Mn2Ta2O7 (C2/m), (010) surface, 8.9 Å film / r²SCAN (remark: not the ground state) / specific surface energy 0.68 J/m^2
PbSe2 (Pa-3) / HSE12 / computed energy gap 1.06 eV
VRuCoGa (1 1 0) (No. 99), 6.3 Å thick film / r²SCAN (remark: doubtful) / work function φ 4.79 eV
chalcopyrite CuAlS₂ (No. 122), Ni substitutional on Al (NiAl), substituted fraction x = 1/8 / r²SCAN / cell parameter a 5.282 Å / unit cell dimension c 10.45 Å / avg. dopant–NN distance (4 neighbors) 2.237 Å / ΔV_atom/V_atom -0.500 %